DFT results

DD-PBE0 on HSE06 geometries predicts that an In_Ga-Mn_Ga pair in α-GaN (charge +2, spin 1, about C1 symmetry, nucleus: Ga with 4 N at 1.92 to 2.04 Å, 3.19 Å from the atom with the most spin) has a CQ(⁶⁹Ga) of 29.0 MHz and a spin-up minus spin-down electron count in the atom's Voronoi cell of 0.008 electrons.